Calculated properties

| Crystal | Functional | Shortest distance across the interface [Å] | Interface dipole (ID) [eV] |
|---|---|---|---|
| cubic HfN(100) on top of rhombohedral BaSnF6(10-10) | r2SCAN+rVV10 | 1.95 | -1.44 |
| cubic TaC(100) on top of cubic InAs(110), fit 2 | r2SCAN+rVV10 | 2.74 | -0.928 |